compound, symmetry, system, theory, remark, result
N2 as a molecular interstitial in an amorphous oxide with cation composition In:Ga = 1:1, -, mean over sites next to voids, r²SCAN, a learned potential made the glass; not checked against measurements; a lower hop is often missed; one hop doesn't show how mobile it is, lowest single-hop migration barrier of N2 in charge state 0 2.06 eV
W2C, P-31m, "dissolved Sb, rich limits set by the pure elements or spontaneous vacancies, ignoring other compounds", r²SCAN, this method missed its lab check; this route is in doubt, "activation energy for W-vacancy-mediated diffusion at equilibrium under W-rich conditions, referenced to the most stable site 3.27 eV; equilibrium Ea for W-vacancy-assisted diffusion from the ground-state site, C-rich 3.23 eV"
"RhCl3 + Si2H6 → Rh(SiH3)2Cl3 (gas phase, oxidative addition)", -, -, PBE0-D3(BJ)//ωB97X-D3(BJ), the same calculation in ωB97M-V missed its lab check on activation energies; a ground state's spin is unsure; one step's saddle wasn't found in DFT, relative enthalpy of the triplet transition state for step 2 of 2 at 298 K (separated reactants = 0) -99.5 kJ mol⁻¹
gas-phase ion-pair formation e⁻ + MnCp(CO)2(NCMe) → MnCp(CO)2⁻ + MeCN⁺ + e⁻, -, NCMe: acetonitrile, PBE0-D3(BJ)//ωB97X-D3(BJ), not checked against measurements; the double hybrid and the other functionals disagree, 0 K thermochemical limit for the reaction 11.54 eV
Si0.75Ge0.25(110)/SiO2 heterostructure with the Si0.75Ge0.25 epitaxially strained to Si, -, "Si atom (bonded to 1 F at 1.60 Å and 3 Si at 2.34 to 2.36 Å; bonded to the added F; 0.8 Å into the Si0.75Ge0.25 from the interface) at a Si dangling bond (backed by three Si, a centre of the Pb family) with added F (charge 0; 0.1 Å into the Si0.75Ge0.25 from the interface) in a stack", PBEsol ΔSCF on HSE06 geometries, atoms' shifts narrowly missed their lab check; one small model of the interface; the frozen core made Si's shifts 12% too large in test molecules, "Si 2p core-level shift relative to the same atom in the defect-free structure 0.92 eV; initial-state term of ΔEB(Si 2p) relative to the same atom in the defect-free model 0.82 eV; Si 2p ΔBE, final-state part (with defect minus without, same atom) 0.10 eV"
single silver adatom at a close-packed step of Ir(100), -, -, transition-state theory on r2SCAN+rVV10, this method missed its lab check on barriers, k_terrace per path for hopping (T = 25 °C) 10000 s⁻¹; k_terrace per path for hopping (T = 100 °C) 480000 s⁻¹; k_terrace per path for hopping (T = 250 °C) 3.9e+07 s⁻¹; k_terrace per path for hopping (T = 400 °C) 4.6e+08 s⁻¹
Ga2O3 in the amorphous phase, -, "Ga atom (bonded to 4 O at 1.76 to 2.14 Å), defect-free, melt-quenched sample 5", HSE06 on r2SCAN geometries, such values missed their lab check; a learned potential made the glass, NQCC C_Q for Ga-71 41.1 MHz
"hydroxylated wurtzite ZnO(0001), with 5.6 bridging OH per nm²", -, "Sn atom (in C3H9O3Sn; bonded to 3 O, and to 2 O of the surface) of the adsorbed product of the step O-H* + Sn(OMe)4 → O-Sn(OMe)3* + MeOH, coverage 0.92 per nm²", r2SCAN ΔSCF on r2SCAN+rVV10 geometries, not checked against measurements; the slab has an unscreened polarization field; the product may have lower forms, core-level Sn 3d5/2 binding-energy shift (relative to Sn bonded to 4 O in gaseous Sn(OMe)4) -3.18 eV; initial-state part of the Sn 3d5/2 shift (relative to Sn bonded to 4 O in gaseous Sn(OMe)4) -1.88 eV; final-state (screening) part of the Sn 3d5/2 shift (relative to Sn bonded to 4 O in gaseous Sn(OMe)4) -1.30 eV